Simulation summary

At the r²SCAN+rVV10 level, tetragonal Sr2CuCrO3S (space group P4/nmm) shows a crystallographic density Dx of 5.34 g/cm^3, a formation energy ΔEcp relative to the most competing phases of 18 meV atom⁻¹ and a cohesive energy of 5.27 eV per atom.

At the r2SCAN level, monoclinic digallium pentatelluride (Ga2Te5) (space group C2/m) shows a net magnetization of 0.00 μB/atom.